Calculated properties

Calculations on a substitutional Sc impurity at the La site (Sc_La) in hexagonal lanthanum oxide (P-3m1, no. 164) (charge +1, spin 1/2, about Cs symmetry, nucleus: La with 7 O at 2.30 to 2.74 Å, 2.74 Å from the atom with the most spin) with PBEsol on HSE06 geometries (remark: the isotropic part lacks core polarization) yield an isotropic part of the ¹³⁹La hyperfine tensor of -21.4 MHz and an anisotropic ¹³⁹La hyperfine coupling constant b (A∥ = a + 2b) of 16.3 MHz.